DFT results

According to r2SCAN, CaMgO6 in C2 has an energy relative to the composition-weighted average of CaO3 and MgO3 in their Aea2 forms of -15.20 meV per atom.